formula	space group	case	method	remark	result
Mn2Sb2Sr	No. 164	Sn-on-Sb substitution (Sn_Sb), sublattice concentration 1/12	DFT-PBEsol	doubtful	total spin magnetic moment of the cell 0.111 Bohr magnetons; largest local magnetic moment (spin contribution) 3.797 Bohr magnetons
AsFe	-	(001) film, thickness ≈ 9 Å, Sb substituted for the outermost As	DFT-HSE06	-	total magnetic moment per atom 1.2 Bohr magnetons per atom
Ge2Hf3	No. 127	vanadium-on-Ge substitution, sublattice concentration 1/12	r2SCAN+SOC	doubtful: it includes the strain energy of another functional's geometry	energy of substitution 2.7 eV
BaAu3In3	Pmmn	-	DFT-PBEsol	-	electronic density of states near the Fermi level (within about 0.4 eV) 0.393 states/eV per atom; Poisson's ratio (Voigt–Reuss–Hill average) 0.349; v_L (polycrystal) 3.088 km s⁻¹; polycrystalline shear wave velocity 1.486 km s⁻¹; Θ_D (elastic) 173.6 K
Al2Au4CuMg	No. 166	neutral O interstitial (O_i), vs. pure elements, 32 atoms/cell	DFT-r2SCAN	-	formation energy E_f -2.4 eV
In2OTi6(10-10) slab	No. 164	film 10.2 angstroms in thickness	DFT-HSE06	-	electronic density of states near the Fermi level (within about 0.2 eV) 0.599 states/eV per atom
Au6In2Pd(100) slab	No. 12	film 8.9 angstroms in thickness	DFT-HSE06	doubtful: it includes the strain energy of another functional's geometry	surface energy per unit area 0.9 J/m²
Ag7Al2AuSb	No. 8	-	PET-OMAD-S (machine-learned potential)	-	volume 17 Å3/atom